1. Hf2TiGeO8 (space group P2/m, no. 10), v_O^{0} (next to 2 Hf and 1 Ti), 24-atom cell: mBJ calculated maximum gap around the Fermi energy 2.137 eV, calculated occupied-unoccupied gap 1.292 eV
2. FrCuO2 (francium copper oxide) (space group Cmcm, no. 63): DFT (PBEsol) cell volume per atom 22.4 Å^3/atom
3. Ag2HgGeSeTe3 (space group Cm, no. 8), (010) slab, 8.9 Å film: vdW-DF2 EA 4.68 eV
4. Sc3AuO6 (scandium gold oxide) (space group P-1, no. 2): MACE-MPA-0 (machine-learned potential) ΔHf -2.78 eV/atom
5. SrVP2O8 (space group C2/m), N substituting for O (site 2 of 3), 1 in 24: DFT (PBEsol) energy of substitution 4.72 eV
6. Ir-Rh compound Ir2Rh3 (space group P-1, no. 2), v_Rh^{0} (site 3 of 3), 30-atom cell, Rh-rich: DFT (r2SCAN) E_form 1.81 eV
7. Sc3CAs (space group Cmcm), La substituting for Sc (14-fold site), 16.7% La: DFT (r2SCAN) lattice parameter along the a axis 3.563 Å, b-axis length 11.43 Å, c-axis lattice parameter 9.243 Å, mean dopant–neighbour distance over the 2 closest atoms 2.595 Å, volumetric strain based on volume per atom 8.606 %
8. Rh-Pt compound Rh5Pt2 (space group I4/mmm, no. 139), (100) slab, 4.0 Å film: BLYP (remark: doubtful: it includes the strain energy of another functional's geometry) surface energy per unit area 1.69 J m-2
9. UCuPO (space group P4/nmm, no. 129), (100) slab, 3.7 Å film: DFT (r2SCAN) electron work function 3.86 eV
10. LaRh2Si2 (lanthanum rhodium silicide) (space group I4/mmm, no. 139), (100) slab, 6.1 Å film: DFT (r2SCAN) surface energy per unit area 1.76 J m-2
11. Y3Pt2PdIn2Sn (space group Amm2), (010) surface, 13.3 Å film: DFT (r2SCAN) electron work function 3.56 eV
12. CdHg2Te3 (cadmium mercury telluride) (space group I-4m2, no. 119), (100) slab, 6.9 Å film: DFT (r2SCAN) EA 4.00 eV
13. Cd3HgTe4 (cadmium mercury telluride) (space group P3m1, no. 156), v_Cd^{0} (site 3 of 3), 32-atom cell, from the pure elements: DFT (PBEsol) E_form 2.36 eV
14. BaCaCuO3 (barium calcium copper oxide) (space group C2/m, no. 12), (100) slab, 6.2 Å film: hybrid DFT (HSE06) calculated band gap 0.00 eV
15. distrontium cuprate (Sr2CuO3) (space group Immm, no. 71), Br_O (next to 1 Cu), 1 in 15: WC (remark: doubtful: it includes the strain energy of another functional's geometry) energy of substitution 2.64 eV
16. Ga2TeSe (space group Pnma), sheet, 1 layer: PBEsol+D3 directionally averaged hole effective mass (harmonic mean) 3.306 m₀
17. Zr4AuIn3 (space group P4/mmm): r²SCAN+D3(BJ) ΔHf -0.49 eV/atom
18. tritin tetroxide (Sn3O4) (space group Pbam, no. 55), (100) slab, 10.9 Å film: hybrid DFT (HSE06) calculated band gap 1.63 eV [experiment: bulk Sn3O4 (phase not stated): optical gap = 2.73 eV (microwave-hydrothermal flower-like microspheres)]
19. strontium hafnate (SrHfO3) (space group Cmcm, no. 63), Ir_Sr (4-fold site), 1 in 8: DFT (r2SCAN) (remark: doubtful: two programs disagree under PBEsol) largest local spin magnetic moment μ_spin 2.059 Bohr magnetons
20. In4Al2N5As (space group Cm), neutral In-on-Al antisite (3-fold site), 36-atom cell: optB88-vdW electronic density of states near the Fermi level (within about 0.4 eV) 0.074 states/eV per atom
21. La3ScN2O3 (space group Cm): DFT (PBEsol) ΔHf -2.50 eV/atom
22. CsAgSnCl6 (space group P312), neutral Cl vacancy, 27-atom cell, from the pure elements: MACE-MPA-0 (machine-learned potential) E_form 1.60 eV
23. rock-salt MgSe (space group Fm-3m), Ni substituting for Mg, 1 in 27: DFT (r2SCAN) total spin moment per cell 2 Bohr magnetons, largest local spin magnetic moment μ_spin 1.452 Bohr magnetons
24. Ca2Pt4CuSi3 (calcium platinum copper silicide) (space group P-4m2, no. 115): DFT (r2SCAN) lattice parameter along the a axis 4.155 Å, c-axis lattice parameter 10.05 Å
25. Nb4SnC2S (space group P-6m2), (11-20) surface, 6.5 Å film: DFT (PBEsol) electron work function 3.91 eV
26. HfIrGe (hafnium iridium germanide) (space group P63mc, no. 186): PET-OMat-S (machine-learned potential) (remark: without LO-TO splitting) highest optical phonon frequency at Γ 224 1/cm
27. Fe-Rh-Cu compound Fe4Rh5Cu (space group P4/mmm, no. 123), (101) slab, 8.8 Å film: r²SCAN+rVV10 electron work function 4.13 eV
28. TaB (space group Cmcm), Cl substituting for B, 12.5% Cl: DFT (LDA) electronic density of states near the Fermi level (within about 0.4 eV) 0.334 states/eV per atom
29. In2S3 (space group R-3c), Pd substituting for In, 6.25% Pd: DD-RSH-CAM (remark: doubtful: the k-mesh, or the interpolation on it, may be too coarse) largest local spin magnetic moment μ_spin 0.045 Bohr magnetons
30. Au-Cu-In compound Au8CuIn2 (space group Immm, no. 71), In_Au^{0} (12-fold site), 33-atom cell, from the pure elements: DFT (r2SCAN) E_form -0.18 eV
31. Mg-Ni compound MgNi3 (space group P63/mmc, no. 194), (10-10) slab, 8.9 Å film: DFT (LDA) magnetic moment per atom 0.27 μB per atom
32. BaYNO (space group Pca21, no. 29), (010) slab, 8.4 Å film: HISS calculated minimum direct band gap 2.094 eV